Formula  Symmetry  System  measured  Functional  Remark  Result
lead zirconate titanate 50/50  Pmm2, orthorhombic  -  -  PBE  doubtful  electron effective mass 1.15 m_e
rhombohedral lanthanum aluminum oxide  -  on the lattice of YAlO3  -  PBEsol  without LO-TO splitting  highest zone-center phonon 841 cm-1
PbSi4C5  I-4m2, tetragonal  -  -  PBEsol  -  elastic constant C33 318.2 GPa; elastic constant C44 166.9 GPa; Poisson's ratio (Hill average) 0.205; longitudinal speed of sound in a polycrystal 8.385 km/s; transverse speed of sound in a polycrystal 5.106 km/s; elastic Debye temperature 741.1 K
3R-RhCuO2  -  +1.6% uniaxial strain along [1-100], other dimensions held  -  r2SCAN  -  calculated smallest direct gap 1.442 eV
cubic BZO  -  +1.6% biaxial strain in the (110) plane  unstrained BaZrO3 (Pm-3m): electronic permittivity 4  PBE  -  lowest optical phonon at the zone centre (negative if imaginary) 73.05 cm⁻¹; mean electronic relative permittivity 4.887
FeSrNO2  P4/mmm, tetragonal  -  -  PET-OMat-S (machine-learned potential)  without LO-TO splitting  highest zone-center phonon 526 cm-1
Ge4S3Se5  C2, monoclinic  +1% biaxial strain in the (001) plane  -  SevenNet-l3i5 (machine-learned potential)  -  energy relative to the unstrained cell 0.701 meV/atom; mean in-plane stress, positive in tension 0.398 GPa
antimonyl bromide  -  2D form, on the lattice of VOBr  -  r2SCAN  -  electron affinity 5.2 eV
Ga3In2Sb5  Imm2, orthorhombic  -1.2% uniaxial strain along [100]  -  PBEsol  -  volume 31 Å³/atom
In2SeS  P-3m1, trigonal  -  -  PBE+D3(BJ)  -  lattice constant a 3.958 Å; lattice constant c 16.45 Å; density 5.071 g/cm³; mean distance to the nearest neighbour 2.597 Å
MgHg4SeTe4  I-4, tetragonal  -  -  PBEsol  -  lowest optical phonon at the zone centre (negative if imaginary) 26.20 cm⁻¹
tetragonal BaTiO3  P4mm  -  smallest direct gap 3.05 eV (tetragonal, single crystal, 298 K, from k^2 extrapolation, optical absorption edge)  HSE06  -  calculated smallest direct gap 3.817 eV
ZrVIrSi2  I-4m2  on the lattice of ZrVCoSi2  -  PBEsol  -  density of states within about 0.2 eV of the Fermi level 1.060 states/eV per atom; spin polarisation near the Fermi level 30.41 %; largest spin moment on one atom 0.796 μB
Mo4SeTe7  Pm, monoclinic  -  -  rev-vdW-DF2  -  calculated band gap 0.7 eV
MgCdTe2  I-42d  +3% uniaxial strain along [001]  -  PBEsol  -  volume 34 Å³/atom
CsCl-type thallous chloride  -  -  shear modulus 9 GPa, Young's modulus 24 GPa, Poisson's ratio 0.33, longitudinal speed of sound 2.276 km/s (CsCl type, 300 K, Hill average from single-crystal constants, ultrasonic pulse)  PBE  -  shear modulus (Hill average) 8.03 GPa; Young's modulus (Hill average) 21.53 GPa; energy relative to the rocksalt structure 46.46 meV/atom; Poisson's ratio (Hill average) 0.341; longitudinal speed of sound in a polycrystal 2.219 km/s
ZnCd2S3  Imm2, orthorhombic  -  -  r²SCAN+rVV10  -  hole mass (harmonic mean over directions) 0.370 m_e
NiFe3Na3O8  R-3m, rhombohedral  +0.8% biaxial strain in the (0001) plane  -  PBEsol  doubtful  magnetic moment 0.2 μB/atom
LiHg5O3F5  R3m  -  -  vdW-DF2  doubtful  density of states within about 0.4 eV of the Fermi level 0.097 states/eV per atom
TiSiO4  Cmmm  -  -  B3PW91  -  calculated smallest direct gap 2.863 eV
hafnium zirconate  I4_1/a, tetragonal  +1.6% uniaxial strain along [001]  -  PBE  -  lattice constant a 5.101 Å; lattice constant c 10.69 Å; density 7.971 g/cm³; mean distance to the nearest neighbour 2.069 Å; shortest distance from O to its first shell of neighbours 2.069 Å; longest distance from O to its first shell of neighbours 2.071 Å
Zr3CN2  Immm, orthorhombic  +2% uniaxial strain along [001], other dimensions held  -  LDA  -  density of states within about 0.2 eV of the Fermi level 0.290 states/eV per atom
Li2Na3Cl5  C2/m, monoclinic  -  -  PET-OMat-S (machine-learned potential)  -  bulk modulus 26 GPa
Zr4WC5  R-3m, rhombohedral  -  -  SevenNet-0 (machine-learned potential)  -  volume 13 Å³/atom
TaNbO4  P21/c  +3% uniaxial strain along [100], other dimensions held  -  SevenNet-0 (machine-learned potential)  -  energy relative to the unstrained cell 9.427 meV/atom; uniaxial stress, positive in tension 8.076 GPa
Co4CaO8  R-3m, rhombohedral  -  -  PET-OMat-S (machine-learned potential)  -  volume 12 Å³/atom
BiRb6As  P4/mmm, tetragonal  at 4.5 GPa  -  PBE  doubtful  hole mass (harmonic mean over directions) 0.839 m_e
ZrSiC2  P3m1  +0.8% biaxial strain in the (0001) plane  -  r2SCAN  -  volume 13 Å³/atom
boron thiophosphate  I222, orthorhombic  +2.4% biaxial strain in the (001) plane  -  rev-vdW-DF2  -  lowest optical phonon at the zone centre (negative if imaginary) 83.56 cm⁻¹
K2NaCl3  P-3m1  -1.5% biaxial strain in the (0001) plane  -  PBE  -  energy relative to the unstrained cell 1.985 meV/atom; mean in-plane stress, positive in tension -0.481 GPa
FeB-type titanium monosilicide  Pnma, orthorhombic  +3% uniaxial strain along [100]  -  PBEsol  -  density of states within about 0.2 eV of the Fermi level 0.324 states/eV per atom; energy relative to the unstrained cell 6.649 meV/atom; uniaxial stress, positive in tension 4.915 GPa
cubic aluminium arsenide  -  at 3 GPa  AlAs (zincblende, F-43m) at ambient pressure: smallest direct gap 3.14 eV (300 K, transmission)  GW (G0W0 from PBE)  -  calculated smallest direct gap 3.034 eV